HSE run on Ag2TeSeS (Cm) (remark: doubtful: it includes the strain energy of another functional's geometry) finished: enthalpy of formation = 0.00 eV atom⁻¹
PET-OMat-S (machine-learned potential) run on Zr2Fe2Cu intermetallic (C2/c) finished: enthalpy of formation = -0.11 eV atom⁻¹
HSE run on LaYNi2O5 (lanthanum yttrium nickel oxide) (Pm) finished: enthalpy of formation = -2.54 eV atom⁻¹
HSE run on CsRbPbCd2Se4 (Cm) finished: enthalpy of formation = -0.93 eV atom⁻¹
optB88-vdW run on CuHg2AlTe4 (copper mercury aluminum telluride) (Pmn21) (remark: doubtful: it includes the strain energy of another functional's geometry) finished: enthalpy of formation = -0.23 eV atom⁻¹
DFT-LDA run on GeSbTe3 (P21/m) (remark: doubtful: it includes the strain energy of another functional's geometry) finished: enthalpy of formation = -0.06 eV atom⁻¹
HSE run on Ir4MgCd2Si (iridium magnesium cadmium silicide) (Amm2) finished: enthalpy of formation = -0.22 eV atom⁻¹
GGA-PBEsol run on BeAg2SnSe4 (beryllium silver tin selenide) (I-42m) finished: enthalpy of formation = -0.31 eV atom⁻¹